Simulation summary

When AlCl3 adsorbed on hydroxylated bixbyite In2O3(111), with 3.4 bridging OH per nm² (coverage 0.56 per nm², intact) is calculated with ωB97M-V//r2SCAN+rVV10 (remark: not checked against measurements; at best metastable, as a reacted form is lower in r2SCAN+rVV10), the adsorption energy E_ads, with ½ E(Al₂Cl₆) as the adsorbate reference is -2.64 eV.
We ran ωB97M-V//r2SCAN+rVV10 on AlMe2Cl adsorbed on bare Ge(100), with buckled dimers (p(2×2)) (coverage 0.78 per nm², intact) (remark: the same calculation in r2SCAN+rVV10 missed its lab check; at best metastable, as a reacted form is lower in r2SCAN+rVV10) and found that its adsorption energy referenced to ½ [Me2AlCl]2 is -0.89 eV.
When AlCl₃/α-cristobalite SiO₂(101) with 4.9 NH₂ nm⁻² (coverage 0.61 × 10¹⁴ cm⁻², molecular state) is calculated with HSE06-D3//r2SCAN+rVV10 (remark: not checked against measurements; the surface is metastable, as it has a lower form), the adsorption energy E_ads, with ½ E(Al₂Cl₆) as the adsorbate reference is -1.73 eV.
When one Ne atom on free-standing monolayer h-BN with a four-atom hole (one N and its three neighbours) whose 6 rim atoms are replaced by O is calculated with RPBE-D3(0) on r2SCAN+rVV10 geometries (remark: r2SCAN+rVV10 missed its lab check on the few such cases measured), the ΔE_ads in the physisorption well (negative when bound) is -0.032 eV.
We ran r2SCAN+rVV10 on AlCl₃ on clean 4H-SiC(112̄0) (coverage 0.93 × 10¹⁴ cm⁻², molecular state) (remark: this method missed its lab check) and found that its adsorption energy E_ads, with ½ E(Al₂Cl₆) as the adsorbate reference is -2.90 eV.
We ran r2SCAN+rVV10 on rescaled rev-vdW-DF2 geometries on atomic S on the Al/Ir-terminated IrAl(110) surface (2.0 S atoms/nm², most stable site) (remark: the same calculation in rev-vdW-DF2 missed its lab check on pure metals) and found that its E_ads(S) vs. H₂S(g) − H₂(g) (exothermic if < 0) is -1.57 eV.
We ran RPBE-D3//r2SCAN+rVV10 on AlCl₃ adsorbed on the bare a-HfO₂ surface (a = amorphous) (coverage 0.84 × 10¹⁴ cm⁻², molecular state) (remark: not checked against measurements; one small patch, and a learned potential made the glass) and found that its adsorption energy E_ads, with ½ E(Al₂Cl₆) as the adsorbate reference is -2.46 eV.
When the reaction GaCl(g) → GaCl* (adsorption of a growth species) on H-covered InN(0001) surface with (2×2) periodicity and N adatoms (1.30 nm² slab cell) is calculated with HSE06-D3(BJ)//r2SCAN+rVV10 (remark: not checked against measurements; a bond of the slab itself opens), the adsorption energy E(surface + adsorbate) − E(surface) − E(free adsorbate) is -1.99 eV.
We ran RPBE-D3(0) on r2SCAN+rVV10 geometries on one Ne atom on free-standing graphene with a divacancy whose 4 rim atoms are replaced by O (remark: r2SCAN+rVV10 missed its lab check on the few such cases measured) and found that its ΔE_ads in the physisorption well (negative when bound) is -0.036 eV.
We ran rev-vdW-DF2//r2SCAN+rVV10 on AlMe2Cl adsorbed on AlN(0001), with NH2 on three in four of the top Al atoms and NH3 on the rest (coverage 1.00 × 10¹⁴ cm⁻², molecular state) (remark: not checked against measurements; the slab has an unscreened polarization field) and found that its adsorption energy referenced to ½ [Me2AlCl]2 is -0.54 eV.
When AlMe2Cl adsorbed on W(110), with half a layer of O in threefold hollows (2×1) (coverage 0.88 × 10¹⁴ cm⁻², molecular state) is calculated with r2SCAN+rVV10 (remark: not checked against measurements; at best metastable, as a reacted form is lower in r2SCAN+rVV10), the adsorption energy referenced to ½ [Me2AlCl]2 is -1.19 eV.
When a single Xe atom on freestanding graphene with a pore formed by removing one C₆ ring and replacing the 6 edge atoms with N is calculated with rev-vdW-DF2 on r2SCAN+rVV10 geometries (remark: r2SCAN+rVV10 missed its lab check on the few such cases measured), the ΔE_ads in the physisorption well (negative when bound) is -0.228 eV.
We ran HSE06-D3//r2SCAN+rVV10 on AlMe2Cl adsorbed on bare rutile TiO2(110) (coverage 0.87 per nm², intact) (remark: not checked against measurements; depends on the slab's thickness) and found that its adsorption energy referenced to ½ [Me2AlCl]2 is -1.57 eV.
When Me2AlCl on bare Ni(100) (coverage 1.04 × 10¹⁴ cm⁻², molecular state) is calculated with vdW-DF2 (remark: the same calculation in r2SCAN+rVV10 missed its lab check; at best metastable, as a reacted form is lower in r2SCAN+rVV10), the adsorption energy referenced to ½ [Me2AlCl]2 is -0.13 eV.
When atomic O on the Rh(110) surface (1.6 O atoms/nm², most stable site) is calculated with RPBE on rescaled rev-vdW-DF2 geometries (remark: the same calculation in rev-vdW-DF2 missed its lab check on pure metals), the E_ads(O) vs. H₂O(g) − H₂(g) (exothermic if < 0) is 0.43 eV.
When AlMe3 adsorbed on bare β-Ga2O3(010) (coverage 0.73 per nm², intact) is calculated with r2SCAN+rVV10 (remark: not checked against measurements; partly dissociated, with a bond stretched by over 18%; the surface is metastable, as it has a lower form; at best metastable, as a reacted form is lower in r2SCAN+rVV10), the binding energy relative to ½ Al2Me6(g) (negative = more stable than the free dimer) is -2.16 eV.
We ran r2SCAN+rVV10 on AlCl₃ on unpassivated RuO₂(110) (coverage 0.85 × 10¹⁴ cm⁻², molecular state) (remark: this method missed its lab check; the slab's magnetism is unchecked; the slab's magnetism is probably much exaggerated) and found that its adsorption energy E_ads, with ½ E(Al₂Cl₆) as the adsorbate reference is -2.48 eV.
We ran HSE06-D3(BJ) on r2SCAN+rVV10 geometries on a defect-free freestanding 1H-WS₂ monolayer with one He atom on it (remark: r2SCAN+rVV10 missed its lab check on the few such cases measured) and found that its ΔE_ads in the physisorption well (negative when bound) is -0.015 eV and its energy in the potential well inside the pore with respect to the isolated gas species is 5.87 eV.
We ran RPBE on rescaled rev-vdW-DF2 geometries on atomic O on the Si-terminated C54-TiSi2(111) surface (axes a < b < c, 1.5 O atoms/nm², most stable site) (remark: the same calculation in rev-vdW-DF2 missed its lab check on pure metals; the clean surface is partly reconstructed) and found that its E_ads(O) vs. H₂O(g) − H₂(g) (exothermic if < 0) is -0.82 eV.
We ran r2SCAN+rVV10 on AlCl3 adsorbed on bare ZrN(100) (coverage 0.73 per nm², intact) (remark: this method missed its lab check) and found that its adsorption energy E_ads, with ½ E(Al₂Cl₆) as the adsorbate reference is -2.93 eV.
When AlMe2Cl adsorbed on β-Si3N4(0001) with 6.0 OH and 6.0 NH per nm² (coverage 0.67 per nm², intact) is calculated with r2SCAN+rVV10 (remark: not checked against measurements; the surface is metastable, as it has a lower form; a bond of the surface opens), the adsorption energy referenced to ½ [Me2AlCl]2 is -0.88 eV.
When AlCl₃ adsorbed on the Ru(0001)(2×2)-O surface with O in hcp hollows at 1/4 ML (coverage 0.99 × 10¹⁴ cm⁻², molecular state) is calculated with rev-vdW-DF2 (remark: not checked against measurements), the adsorption energy E_ads, with ½ E(Al₂Cl₆) as the adsorbate reference is -1.57 eV.
When atomic argon (one atom) on a pristine freestanding monolayer h-BN nanosheet is calculated with rev-vdW-DF2 on r2SCAN+rVV10 geometries (remark: r2SCAN+rVV10 missed its lab check on the few such cases measured), the ΔE_ads in the physisorption well (negative when bound) is -0.090 eV.
We ran HSE06-D3(BJ) on r2SCAN+rVV10 geometries on one He atom on free-standing monolayer 1H-MoS2 with two S vacancies, one in each face and as close as they can be (remark: r2SCAN+rVV10 missed its lab check on the few such cases measured) and found that its ΔE_ads in the physisorption well (negative when bound) is -0.038 eV.
We ran RPBE-D3//r2SCAN+rVV10 on AlMe2Cl adsorbed on bare wurtzite ZnO(10-10) (coverage 0.75 × 10¹⁴ cm⁻², molecular state) (remark: not checked against measurements; at best metastable, as a reacted form is lower in r2SCAN+rVV10) and found that its adsorption energy referenced to ½ [Me2AlCl]2 is -2.10 eV.
We ran r2SCAN+rVV10 on the reaction As2(g) → As2* (adsorption of a growth species) on clean GaAs(001)-c(4×4)α surface (1.28 nm² slab cell) (remark: not checked against measurements) and found that its adsorption energy E(surface + adsorbate) − E(surface) − E(free adsorbate) is -1.26 eV.
We ran r2SCAN+rVV10 on the reaction GaCl(g) → GaCl* (adsorption of a growth species) on bare GaN(0001̄)-2×2 surface with Ga adatoms (1.05 nm² slab cell) (remark: not checked against measurements; a bond of the slab itself opens; includes a rearrangement of the surface) and found that its adsorption energy E(surface + adsorbate) − E(surface) − E(free adsorbate) is -2.47 eV.
When one Ne atom on free-standing monolayer 1H-WSe2 with two Se vacancies, one in each face and as close as they can be is calculated with rev-vdW-DF2 on r2SCAN+rVV10 geometries (remark: r2SCAN+rVV10 missed its lab check on the few such cases measured), the ΔE_ads in the physisorption well (negative when bound) is -0.060 eV.
When AlMe3 adsorbed on Mo(110), with half a layer of O in threefold hollows (2×1) (coverage 0.89 × 10¹⁴ cm⁻², molecular state) is calculated with rev-vdW-DF2 (remark: not checked against measurements; at best metastable, as a reacted form is lower in r2SCAN+rVV10), the binding energy relative to ½ Al2Me6(g) (negative = more stable than the free dimer) is -0.81 eV.
We ran rev-vdW-DF2//r2SCAN+rVV10 on AlCl₃/a-Si₂N₂O (surface groups per nm²: 1.7 NH₂, 3.4 OH, 3.4 NH) (coverage 0.85 × 10¹⁴ cm⁻², molecular state) (remark: not checked against measurements; one small patch, and a learned potential made the glass; the surface is metastable, as it has a lower form; a bond of the surface opens) and found that its adsorption energy E_ads, with ½ E(Al₂Cl₆) as the adsorbate reference is -1.50 eV.
We ran ωB97M-V//r2SCAN+rVV10 on AlCl3 adsorbed on hydroxylated monoclinic ZrO2(001), with 7.5 bridging OH per nm² (coverage 0.93 per nm², intact) (remark: not checked against measurements) and found that its adsorption energy E_ads, with ½ E(Al₂Cl₆) as the adsorbate reference is -2.24 eV.
When atomic O on the Ni/Si-terminated NiSi(111) surface (axes b < a < c, 1.3 O atoms/nm², most stable site) is calculated with r2SCAN+rVV10 on rescaled rev-vdW-DF2 geometries (remark: the same calculation in rev-vdW-DF2 missed its lab check on pure metals), the E_ads(O) vs. H₂O(g) − H₂(g) (exothermic if < 0) is -1.45 eV.